Simulation summary

We ran DFT-PBEsol on an O atom occupying a N lattice site (ON) in CaSr4B3N6 (space group No. 229) (site fraction 1/12) and found that its substitutional energy is -2.21 eV.
When Cd substituting for Al (site 1 of 3) in Sr2MgIn3Al4 (space group P-4m2) (1 in 16) is calculated with rVV10 (remark: doubtful: it includes the strain energy of another functional's geometry), the substitutional energy is -0.24 eV.
We ran hybrid DFT (HSE06) on a Ni atom occupying a Cr lattice site (NiCr) (site 2 of 3) in Cr5B6 (space group No. 65) (site fraction 1/20) and found that its substitutional energy is -0.01 eV.
When a Mg atom occupying an In lattice site (MgIn) (2-fold site) in Bi2SnIn2 (space group No. 12) (site fraction 1/12) is calculated with DFT (LDA), the substitutional energy is -0.20 eV.
When a Cd atom occupying a Ca lattice site (CdCa) in RhLa2CaBa (space group No. 10) (site fraction 1/6) is calculated with hybrid DFT (HSE06), the substitutional energy is -0.21 eV.
We ran hybrid DFT (HSE06) on a Be atom occupying a Cu lattice site (BeCu) in CuAu I (site fraction 1/16) and found that its substitutional energy is 0.21 eV.
When an As atom occupying a Se lattice site (AsSe) (site 1 of 7) in Zn2Cd5Se7 (space group No. 8) (site fraction 1/21) is calculated with DFT (LDA) (remark: doubtful: it includes the strain energy of another functional's geometry), the substitutional energy is 1.81 eV.
When In substituting for Mg in MgPt2Al (space group I4/mmm) (1 in 8) is calculated with PET-MAD-S 1.6 (machine-learned potential), the substitutional energy is 1.46 eV.
When a Zn atom occupying a Ga lattice site (ZnGa) in Ga2MoTi2 (space group No. 127) (site fraction 1/12) is calculated with PET-MAD-S 1.6 (machine-learned potential), the substitutional energy is 1.01 eV.
When a W atom occupying a vanadium lattice site (W_{V}) in GaNi2V (space group No. 139) (site fraction 1/8) is calculated with MS-B86bl (remark: doubtful: it includes the strain energy of another functional's geometry), the substitutional energy is 1.13 eV.
We ran DFT-PBEsol on a Zn atom occupying a Pd lattice site (ZnPd) in Pd2Nb (space group No. 71) (site fraction 1/18) and found that its substitutional energy is 0.32 eV.
When a Ga atom occupying a Hg lattice site (GaHg) in Hg2Cd2SeTe3 (space group No. 115) (site fraction 1/8) is calculated with DFT-PBEsol, the substitutional energy is 0.19 eV.
When an Y atom occupying a Sc lattice site (YSc) in Zr4ScN4 (space group No. 87) (site fraction 1/4) is calculated with DFT-PBEsol, the substitutional energy is 0.53 eV.
We ran DFT-PBEsol on a Ga atom occupying an Al lattice site (GaAl) in Al4Zn3Ba (space group No. 123) (site fraction 1/16) and found that its substitutional energy is -0.13 eV.
When a Bi atom occupying a Ge lattice site (BiGe) (next to 2 Ge and 2 Si) in Sn2SiGe3 (space group No. 25) (site fraction 1/12) is calculated with DFT (r2SCAN) (remark: doubtful), the substitutional energy is 0.95 eV.
When an Ir atom occupying a Cu lattice site (IrCu) in stannite-type ZnCu2GeSe4 (site fraction 1/8) is calculated with DFT (r2SCAN), the substitutional energy is 2.48 eV.
We ran DFT (r2SCAN) on a Ta atom occupying a Mo lattice site (TaMo) in Mo2Sn2S7Te (space group No. 8) (site fraction 1/6) and found that its substitutional energy is -1.27 eV.
When P substituting for S (site 2 of 3) in TiMn2S6 (space group P-3m1) (1 in 24) is calculated with PET-OMat-S (machine-learned potential) (remark: doubtful: it includes the strain energy of another functional's geometry), the substitutional energy is 1.24 eV.
We ran vdW-DF2 on a Re atom occupying a Pt lattice site (RePt) (next to 3 Pt and 3 Te) in mitrofanovite Pt3Te4 (site fraction 1/12) and found that its substitutional energy is 2.14 eV.
We ran TM on a Cu atom occupying a Ni lattice site (CuNi) in Al9Ni2Ba (space group No. 191) (site fraction 1/4) (remark: doubtful: it includes the strain energy of another functional's geometry) and found that its substitutional energy is 1.56 eV.
We ran r2SCAN+D3(BJ)-ATM on a Hf atom occupying a La lattice site (HfLa) in La2MgGeO6 (space group No. 148) (site fraction 1/8) and found that its substitutional energy is 4.33 eV.
We ran HSE06+D3(BJ) on an As atom occupying a Se lattice site (AsSe) (site 6 of 6) in Hf4SSe6Te (space group No. 156) (site fraction 1/24) (remark: doubtful: it includes the strain energy of another functional's geometry) and found that its substitutional energy is 2.18 eV.
When a Hf atom occupying a Zr lattice site (HfZr) in CrB-type AlZr (space group No. 63) (site fraction 1/12) is calculated with optB88-vdW (remark: doubtful: it includes the strain energy of another functional's geometry), the substitutional energy is 0.13 eV.
When a Zn atom occupying a Cd lattice site (ZnCd) in HgCdS2 (space group No. 122) (site fraction 1/8) is calculated with DFT (LDA) (remark: doubtful: it includes the strain energy of another functional's geometry), the substitutional energy is -0.35 eV.
When a Sb atom occupying an As lattice site (SbAs) in Cu3AsS2Se2 (space group No. 42) (site fraction 1/4) is calculated with SOGGA (remark: doubtful: it includes the strain energy of another functional's geometry), the substitutional energy is -0.14 eV.
When a Ti atom occupying a W lattice site (TiW) in scheelite-type WBaO4 (space group No. 88) (site fraction 1/8) is calculated with DFT-PBEsol, the substitutional energy is 3.23 eV.
We ran AM05 on W substituting for Nb in CrTa2NbC4 (space group R3m) (1 in 4) (remark: doubtful: it includes the strain energy of another functional's geometry) and found that its substitutional energy is 1.48 eV.
We ran hybrid DFT (HSE06) on Ru substituting for Fe (next to 1 B, 4 Fe, 1 Nb and 4 Ta) in TaNbFe2B2 (space group Amm2) (1 in 10) and found that its substitutional energy is -0.74 eV.
When a Zr atom occupying a La lattice site (ZrLa) in PbLaO2Cl (space group No. 11) (site fraction 1/6) is calculated with vdW-DF2 (remark: doubtful: it includes the strain energy of another functional's geometry), the substitutional energy is 1.96 eV.
When a Cr atom occupying a Sn lattice site (Cr_{Sn}) in A15 SnV3 (space group No. 223) (site fraction 1/8) is calculated with WC (remark: doubtful: it includes the strain energy of another functional's geometry), the substitutional energy is 0.36 eV.
When an Al atom occupying a Sn lattice site (AlSn) in SnGe4SSe4 (space group No. 160) (site fraction 1/4) is calculated with hybrid DFT (HSE06) (remark: doubtful: it includes the strain energy of another functional's geometry), the substitutional energy is -0.26 eV.
When a Mg atom occupying an Ag lattice site (MgAg) in AgGeTaO5 (space group No. 15) (site fraction 1/4) is calculated with hybrid DFT (HSE06) (remark: doubtful: it includes the strain energy of another functional's geometry), the substitutional energy is -2.15 eV.